Cr2Ga2S5 (P6_3/mmc)
functional: PET-OMat-S (machine-learned potential)
remark: doubtful: it includes the strain energy of another functional's geometry
E_form: -0.58 eV/atom

TaNb2Co8Al (R3m)
functional: MACE-MPA-0 (machine-learned potential)
E_form: -0.21 eV/atom